Simulation summary

| Crystal | Case | Functional | Remark | Result |
|---|---|---|---|---|
| the reaction SiH4* + F* → SiH3* + HF* on Si-terminated MnP-type RhSi(011) (axes b < a < c) | - | optB88-vdW//rev-vdW-DF2 | not checked against measurements | ΔEr (each adsorbed species calculated separately) 0.70 eV |
| H-terminated Si(001)-(2×1) apart from the reaction site, with one subsurface P atom directly below the reaction site | reaction Cl* + H* → HCl(g) (recombinative desorption) at neighbouring atoms of two dimers in one row (Si-Cl and Si-H), surface cell area 2.36 nm² | RPBE//r2SCAN+rVV10 | not checked against measurements | energy of reaction to the separated products 1.59 eV; surface reaction energy excluding product desorption 1.75 eV; energy required to desorb the gaseous product -0.15 eV |
| decomposition of surface-bound AlHBr to surface-bound AlH and bromine adatom on Mo(110) | - | r2SCAN+rVV10//rev-vdW-DF2 | this method puts whole depositions too far uphill; a bond is so stretched that an adsorbate may be little more than its pieces | ΔEr (each adsorbed species calculated separately) -0.40 eV |
| Cu2O(100) model of the Cu native oxide, with 5.6 bridging OH sites per nm² | reaction O-H* + MoF6 → O-MoF5* + HF, 1.43 nm² surface unit cell | HSE06-D3(BJ)//r2SCAN+rVV10 | not checked against measurements; its electronic state is in doubt | reaction energy from the separated reactants to the adsorbed products -1.96 eV |
| reaction of adsorbed cyclo[C(CHCH)CHCHCHCH] with adsorbed O to adsorbed cyclo[C(CHC)CHCHCHCH] and OH on Ru(10-11) | - | optB88-vdW//rev-vdW-DF2 | not checked against measurements | ΔEr (each adsorbed species calculated separately) 0.22 eV |
| the reaction TiCpCl* → TiCl* + (Cp)* on Si-terminated TiSi(210) (axes b < c < a) | - | optB88-vdW//rev-vdW-DF2 | this method puts whole depositions too far uphill | ΔEr (each adsorbed species calculated separately) 1.39 eV |
| the reaction Al(C2H5)Cl* → Al(C2H5)* + Cl* on Al/Rh-terminated RhAl(110) | - | RPBE//rev-vdW-DF2 | this method puts whole depositions too far uphill | ΔEr (each adsorbed species calculated separately) 0.01 eV |
| amorphous HfO2 with 6.7×10¹⁴ OH/cm² | reaction Hf(NMe2)4 → HfC8H24N4(H)* (in which the surface's O-H bond parts, with what it took from the surface in brackets; Hf(NMe2)4 = tetrakis(dimethylamido)hafnium) at a full inhibitor layer of butanethiol (bound by BuSH + OH* → C4H9S* + H2O; 3.3 per nm²), 1.19 nm² surface unit cell | r2SCAN+rVV10 | not checked against measurements; one patch of a glass that a learned potential made | reaction energy from the separated reactants to the adsorbed products -1.75 eV |
| decomposition of chemisorbed or physisorbed CH2N to surface-bound HCN and H on Ni/Si-terminated NiSi(111) | - | RPBE//rev-vdW-DF2 | not checked against measurements | ΔEr (each adsorbed species calculated separately) 0.08 eV |
| OH- and H-passivated Si(100)-(2×1) with one of each on every dimer and the OH groups lined up on a single side of the row | reaction O-H* + Ru(EtCp)2 → O-Ru(EtCp)* + EtCpH (Ru(EtCp)2 = bis(ethylcyclopentadienyl)ruthenium) at a full inhibitor layer of (dimethylamino)trimethylsilane (bound by SiMe3(NMe2) + H* → SiC3H9* + C2H7N; 3.4 per nm²), less one molecule per cell,, 1.18 nm² surface unit cell | r2SCAN+rVV10 | not checked against measurements | reaction energy from the separated reactants to the adsorbed products 1.42 eV |
| decomposition of surface-bound SiCH3 to surface-bound CH3 and silicon adatom on Ir(111) | - | optB88-vdW//rev-vdW-DF2 | not checked against measurements | ΔEr (each adsorbed species calculated separately) 0.74 eV |
| C2H4* → CH2CH* + H* on the N-terminated ε-TaN(10-11) surface | - | RPBE//rev-vdW-DF2 | not checked against measurements | ΔEr (each adsorbed species calculated separately) -0.17 eV |
| the reaction SiCl3I* → SiCl2I* + Cl* on Si-terminated CoSi2(111) | - | rev-vdW-DF2 | not checked against measurements | ΔEr (each adsorbed species calculated separately) -0.92 eV |
| amorphous SiO2 with 4.1 OH per nm² | reaction O-H* + Mo(NtBu)2(NMe2)2 → O-Mo(NtBu)2(NMe2)* + HNMe2 (Mo(NtBu)2(NMe2)2 = bis(tert-butylimido)bis(dimethylamido)molybdenum) at a full inhibitor layer of acetic acid (bound by AcOH + OH* → C2H3O2* + H2O; 3.4 per nm²), less one molecule per cell,, 1.45 nm² cell | HSE06-D3(BJ)//r2SCAN+rVV10 | not checked against measurements; one patch of a glass that a learned potential made; the slab has a lower form | reaction energy from the separated reactants to the adsorbed products -1.43 eV |
| otherwise H-terminated GaN(0001) with one Si atom substituted at the nearest equivalent top-layer site not bonded to the reaction site | reaction CH3* + H* → CH4(g) (recombinative desorption) at two neighbouring top atoms (Ga-CH3 and Ga-H), θ(H) = 3/4, in-plane cell area 1.05 nm² | HSE06-D3(BJ)//r2SCAN+rVV10 | not checked against measurements | surface reaction energy excluding product desorption 2.26 eV |
| H*-assisted removal of one ligand from Rh(acac)2* as Hacac* to leave Rh(acac)* on Rh(211) | Hacac: acetylacetone (enol), acac: acetylacetonate | optB88-vdW//rev-vdW-DF2 | this method puts whole depositions too far uphill | ΔEr (each adsorbed species calculated separately) -0.12 eV |
| decomposition of surface-bound WO2I to surface-bound WOI and oxygen adatom on W(110) | - | rev-vdW-DF2 | this method puts whole depositions too far uphill | ΔEr (each adsorbed species calculated separately) -1.03 eV |
| fluorinated β-Ga2O3(010), θ(F) = 11.6 nm⁻² | ligand transfer F* + AlCl(CH3)2 → Cl* + AlF(CH3)2, which hands Cl to a top Ga atom (originally bonded to 3 F and 2 O; already with 2 Cl in place of as many F), surface unit cell of 1.37 nm² | rev-vdW-DF2//r2SCAN+rVV10 | not checked against measurements; other bonds change too; the surface is metastable, as it has a lower form | reaction energy with products still adsorbed, relative to the separated reactants -1.47 eV |
| bare Cu(111) surface | reaction hexyne → C6H9* + H* (by C-H scission; hexyne = 3-hexyne), 0.88 nm² surface unit cell | RPBE//r2SCAN+rVV10 | not checked against measurements | ΔE_rxn (separated reactants → adsorbed products, surface annealed) 0.87 eV |
| Si3N4(0001) (beta phase) with surface concentrations of 6.0 × 10¹⁴ F/cm² and 6.0 × 10¹⁴ NH/cm² | etch step (*N)SiF3 + *Si-F → *N-*Si + SiF4(g), where the two that stay were already bonded before the step (SiF4 leaving, with a neighbour's F; once the site has reacted with 2 HF), surface unit cell of 1.50 nm² | HSE06-D3(BJ)//r2SCAN+rVV10 | not checked against measurements; the product is barely a minimum | reaction energy excluding product desorption 2.74 eV |
| hydroxylated m-ZrO2(-111) (4.5 bridging OH nm⁻²) | reaction O-H* + O-Zr(NEtMe)3* → (O)2Zr(NEtMe)2* + HNEtMe (later ligand exchange; following O-H* + Zr(NEtMe)4 → O-Zr(NEtMe)3* + HNEtMe; the grafted Zr is bonded to two O of the surface), surface cell area 1.33 nm² | RPBE//r2SCAN+rVV10 | not checked against measurements; other bonds change too | energy of reaction to the separated products -0.21 eV; energy required to desorb the gaseous product -0.17 eV |
| reaction NiCp(NO)* → Ni(cyclo[CCHCHCHCH])(NO)* + H* on Ni(111) | - | optB88-vdW//rev-vdW-DF2 | this method puts whole depositions too far uphill; a ligand is bound by another atom than usual | ΔEr (each adsorbed species calculated separately) -0.40 eV |
| cyclo[CH2CH2CH2CHCH]* → cyclo[CH2CH2CHCHCH]* + H* on Al/Co-terminated CoAl(110) | - | RPBE//rev-vdW-DF2 | not checked against measurements | ΔEr (each adsorbed species calculated separately) -0.04 eV |
| the reaction HI* → H* + I* on Ni-terminated δ-Ni2Si(100) (axes b < a < c) | - | r2SCAN+rVV10//rev-vdW-DF2 | not checked against measurements | ΔEr (each adsorbed species calculated separately) -1.61 eV |
| H atom transfer from adsorbed CHOH to the Al-terminated RuAl(100) surface, leaving HCO* | - | optB88-vdW//rev-vdW-DF2 | not checked against measurements | ΔEr (each adsorbed species calculated separately) -1.02 eV |
| Ti(CH3)Cl3* + AlCl3* ⟶ Ti(CH3)Cl2* + AlCl4* step at the Al-terminated γ-TiAl (110) slab | - | optB88-vdW//rev-vdW-DF2 | this method puts whole depositions too far uphill | ΔEr (each adsorbed species calculated separately) 0.75 eV |
| elementary step Ti(NH3)Cl4* → TiCl4* + NH3* on TiN(100) with mixed N/Ti termination | - | RPBE//rev-vdW-DF2 | this method puts whole depositions too far uphill | ΔEr (each adsorbed species calculated separately) 0.20 eV |
| amorphous Al2O3 with 7.2×10¹⁴ OH/cm² | reaction Hf(NO3)4 → Hf(NO3)3* + NO3*, 1.11 nm² surface unit cell | rev-vdW-DF2//r2SCAN+rVV10 | not checked against measurements; one patch of a glass that a learned potential made; other bonds change too; the slab has a lower form | ΔE_rxn (separated reactants → adsorbed products, surface annealed) -1.34 eV |
| amorphous SiOCN with 11 at.% H (Si40O40N18C10H14 model) | reaction Si-O + H2 → Si-H + H-O of one molecule with one Si-O bond, scission of one 1.67 Å bond chosen for its low-lying transition state, with 3 O and 1 C around the attacked silicon and 2 Si subtending 158° at the leaving oxygen | r2SCAN+rVV10 | this method missed its lab check on reaction energies; the glass is a bond-switching model | overall reaction energy from the free gas molecule and guest-free glass to the product (negative if downhill) 0.93 eV |
| NiCl2(10-14) | ligand transfer Cl* + Zn(C2H5)2 → C2H5* + ZnCl(C2H5), which hands C2H5 to a top Ni atom (originally bonded to 5 Cl), 1.44 nm² cell | RPBE//r2SCAN+rVV10 | not checked against measurements; its electronic state is in doubt | energy change of reaction, separated reactants to products after desorption -0.09 eV; reaction energy with products still adsorbed, relative to the separated reactants -0.08 eV; E_des(product) -0.01 eV |
| the reaction Cu(P(CH3)3)* → Cu* + P(CH3)3* on Al-terminated θ-CuAl2(001) precovered with 10.9 Al per nm² | 1.46 nm² cell | rev-vdW-DF2 | this method puts whole depositions too far uphill | ΔEr (each adsorbed species calculated separately) 0.07 eV |
| amorphous GeS2 | reaction S-S + HF → S-F + H-S of one molecule with one S-S bond, at one 2.06 Å bond picked for a low transition state, with the attacked S bonded to 2 S, and the leaving S to 1 S and 1 Ge at an angle of 96° to the bond | rev-vdW-DF2 on r2SCAN+rVV10 geometries | the same calculation in r2SCAN+rVV10 missed its lab check on reaction energies; a learned potential made the glass | overall reaction energy from the free gas molecule and guest-free glass to the product (negative if downhill) 1.20 eV |